Calculations on a freestanding 0.68-nm-thick (11-20)-oriented thin film of hexagonal ruthenium (P6_3/mmc, No. 194) (thickness: 5 atomic layers, adsorbate: N (ordered, top side only), coverage: 5 atoms/nm²) with PBEsol on rescaled r2SCAN geometries (remark: functionals differ widely on its moments) yield a DOS at E_F per conductor atom of 1.25 states/(eV atom). Calculations on C at the Si position next to Mg at the Si position in beta-silicon nitride (charge -1, spin 1/2, about C1 symmetry, nucleus: Si with 4 N at 1.70 to 1.75 Å, 1.7 Å from the atom with the most spin) with HSE06 hybrid DFT yield a spin-up minus spin-down electron count in the atom's Voronoi cell of 0.009 electrons, a s contribution to the site's PAW-sphere spin magnetisation of -0.003 electrons, a p-orbital spin population in the atom's PAW sphere of -0.004 electrons and a N_d↑ − N_d↓ in the atom's PAW sphere of 0.009 electrons. With r2SCAN with HSE06 band edges, we obtain for the Ag interstitial in ordered Hf0.5Zr0.5O2 (P2_1, No. 4) (ordered alloy, under the most favorable growth conditions for the defect, Δμ_Ag = 0 eV relative to the elemental phase) (remark: a lower state may be missing; the guest may have taken a host atom's site; not checked against measurements) a charge-state -1 formation energy (E_F at the VB maximum) of 11.28 eV. Calculations on the bound P–vacancy pair, with the vacancy on the Pt site, in cubic platinum dialuminide (Fm-3m, No. 225) (P adjacent to 8 Al) with r2SCAN+rVV10 on rescaled r2SCAN geometries (remark: not checked against measurements; the lowest interstitial has a host atom off its site, which may take a high barrier to reach; in the undisturbed crystal it would dissolve less, bind to vacancies much more strongly and perhaps move faster) yield an interstitial P–vacancy binding energy without zero-point correction (positive = attractive) of 2.66 eV and a trapping energy of interstitial phosphorus at the vacancy (positive if trapping is favourable, including r2SCAN zero-point energy) of 2.66 eV. With PBEsol ΔSCF on HSE06 geometries, we obtain for a Si atom (bonded to 1 H at 1.49 Å and 3 O at 1.60 to 1.63 Å; bonded to the added H; 1.3 Å into the amorphous SiO2 from the interface) at an O vacancy with added H (charge +1; at the interface) in a stack of amorphous HfO2/amorphous SiO2 heterostructure (remark: atoms' shifts narrowly missed their lab check; one small model of the interface; the frozen core made Si's shifts 12% too large in test molecules) a Si 2p binding energy shift with respect to the same atom without the defect of 0.61 eV, a Si 2p core-level shift in the initial-state approximation, with respect to the same atom in the absence of the defect of 0.69 eV and a Si 2p ΔBE, final-state part (with defect minus without, same atom) of -0.08 eV. With RPBE//rev-vdW-DF2, we obtain for the reaction NiCp2* → Ni(cyclo[CCHCHCHCH])(Cp)* + H* on Ni/Si-terminated NiSi(111) precovered with 5.2 Cl per nm² (1.54 nm² cell) (remark: the layer rearranges into a higher form than its reference, and a lower one may exist; the search may have missed a lower arrangement of the layer; any barrier to entering the layer is left out) an apparent activation barrier, referenced to the gas-phase reactant of 1.68 eV. With HSE06 on r2SCAN geometries, we obtain for a Zn atom (bonded to 4 O; 3.24 Å from the defect) at interstitial H (charge -1; as H on metal; nearest metals Zn at 1.6 Å, Zn at 1.7 Å, Zn at 3.2 Å, Zn at 3.2 Å and Zn at 3.2 Å) in amorphous indium zinc oxide with an atomic In:Zn ratio of 1:2 (remark: such values missed their lab check; a learned potential made the glass; usually not the lowest form at this charge) a nuclear quadrupole coupling constant C_Q of ⁶⁷Zn of 30.0 MHz. With r2SCAN molecular dynamics, we obtain for one impact of a neutral 25 eV Xe atom on (2×1)-reconstructed silicon (100) surface with one chlorine atom bonded to each dimer atom (straight down the normal, aimed 1.91 Å off the Si atom sitting 1.2 Å below the top and 0.14 Å off the Si atom sitting 2.5 Å below the top, slab at 0 K, depth measured downward from the host's highest atom, negative above) (remark: one trajectory, not a mean) a projectile depth after 1.3 fs of -5.06 Å, a projectile depth after 11.6 fs of -4.44 Å, a projectile depth after 22.3 fs of -3.79 Å, a projectile depth after 33.2 fs of -3.14 Å, a projectile depth after 44.5 fs of -2.49 Å and a projectile depth after 56.1 fs of -1.84 Å. Calculations on the Ni-N pair (Ni on Cu's site and interstitial N) in Cu (Fm-3m) (108-site supercell, 4.04 Å apart, sharing 1 host neighbour, N beside 6 Cu) with r2SCAN meta-GGA yield a closest N-Cu contact of 1.91 Å. With r2SCAN-D4/SMD//B3LYP-D4, we obtain for aqueous-phase H3PO4 attack cleaving the Si–O linkage of a SiF3-OB(OH)2 cluster representing borosilicate glass (3 additional explicit water molecules, 1 M etchant, associative mechanism) (remark: this method missed its lab check; rough, as its top isn't a saddle) an activation free energy at 25 °C (largest rise from the reactants or any earlier minimum) of 26.0 kJ mol⁻¹ and a per-bond log10 TST rate (rate in s⁻¹) for 1 M etchant at T = 25 °C of 8.2. Calculations on gaseous NiCl2 (name: nickel dichloride) with binary-encounter-Bethe (BEB) theory on G0W0 levels//ωB97X-D3(BJ) (remark: not checked against measurements) yield a total ionisation cross section σ_ion for 100 eV electrons of 9.37 Å², a total ionisation cross section σ_ion for 200 eV electrons of 7.85 Å², a total ionisation cross section σ_ion for 500 eV electrons of 4.94 Å² and a total ionisation cross section σ_ion for 1000 eV electrons of 3.11 Å². Calculations on polar orthorhombic ZrO2 (space group 29) with cation-site Nd at 6.25% and compensating O vacancies on 1.56% of the O sublattice (biaxially strained (+2%) (001) film, single Zr30Nd2O63 SQS, coherent polarization reversal, O-crossing path through Pbcm (cation planes traversed)) with r2SCAN+rVV10 (remark: 4f levels left out) yield a volume per cation site (TS) of 34.37 Å^3 and a calculated band gap E_g (at the transition state) of 3.46 eV. Calculations on the cleavage of the Si–Ge bond by aqueous F⁻ in the Si(OH)3-Ge(SiH3)3 cluster model of SiGe (3 additional explicit water molecules, 1 M etchant, associative mechanism) with PBE0-D3(BJ)/SMD//B3LYP-D4 (remark: this method missed its lab check) yield a relative Gibbs energy of the post-reaction complex (25 °C, separated reactants as zero) of -41.7 kJ mol⁻¹. With DD-r2SCAN, we obtain for Tc at the Ge position in argutite (germanium dioxide) (total magnetic moment 1 μB for q = +2 and 2 μB for q = +1) a mass-weighted structural difference ΔQ = (Σ m_i ΔR_i²)^½ between charge states +2 and +1 of 1.04 amu^½ Å and a ΔR_max between charge states +2 and +1 of 0.07 Å. Calculations on the reaction HfCpCl2* → HfCl2* + (Cp)* on Hf/N-terminated HfN(100) with rev-vdW-DF2 (remark: a much lower path may exist; DFT didn't follow the whole path) yield a TS Hf···C distance (bond cleavage) of 2.89 Å, a magnitude of the imaginary frequency at the transition state in the rigid-slab approximation of 46 cm^-1, a total net Bader charge of the adsorbed species in the TS geometry of -0.81 e and a ΔE_ZPE‡ for the forward reaction of -0.05 eV. With r2SCAN-D4/SMD//B3LYP-D4, we obtain for the Si-N bond-breaking reaction in wet etching of silicon nitride (modeled as a Si(OH)2F-NHSiH3 cluster) by aqueous HF2⁻ with NH4⁺ (associative mechanism, 3 additional explicit waters, preformed etchant complex at 1 mol/L) (remark: this method missed its lab check; ωB97M-V's Si-N barriers are far below those from measured etch rates) an activation free energy at 25 °C (largest rise from the reactants or any earlier minimum) of 31.4 kJ mol⁻¹ and a decadic logarithm of the Eyring–Polanyi rate per bond in s⁻¹ at 25 °C with the pre-formed etchant complex at 1 mol dm⁻³ of 7.3.